SCAN0 gives CaAuO2 (space group C2/m, #12) (at the lattice parameters of SrAuO2) a computed E_g^dir of 3.617 eV.
evGW0@r²SCAN gives CaNiF6 (space group R-3, #148) a computed E_g^dir of 6.401 eV.
rMGGAC predicts that YAgSe2 (space group P3m1) (on the lattice of YAgS2) has a computed E_g^dir of 2.879 eV.
r²SCAN+SOC gives La4Te3SeS3 (space group C2, #5) a computed E_g^dir of 2.034 eV.
HSE06 predicts that PbS (space group P21/m) has a computed E_g^dir of 1.566 eV. When PbS (rocksalt, Fm-3m) is measured, the smallest direct gap is 0.41 eV (300 K, direct).
PBE0 gives Cs2Ga2As2O (space group C2/m, #12) (shear strain of +2.25% between the [100] and [010] directions) a computed E_g^dir of 2.450 eV, an E_strain of 1.006 meV per atom and a shearing stress (τ) of 0.533 GPa.
HSE06 gives Be4CdTe5 (space group I-4m2, #119) (uniaxial strain ε = +0.8% along [001]) a computed E_g^dir of 2.512 eV, an E_strain of 0.349 meV per atom and a uniaxial normal stress (compression negative) of 0.570 GPa.
HSE06 gives LiZrIrPb (space group F-43m, #216) a computed E_g^dir of 2.539 eV, an orientationally averaged effective hole mass (harmonic average) of 0.568 m₀, an arithmetic mean of the Voigt and Reuss shear moduli of 69.21 GPa, an E_Hill of 179.2 GPa, a stiffness matrix element C11 of 206.7 GPa and a stiffness matrix element C12 of 114.8 GPa.